Calculated properties

r2SCAN+SOC predicts that Co₂Sc₅Te in I4/mcm has a MAE/V of -0.16 MJ/m³ and a MCA energy of -0.080 meV per magnetic atom.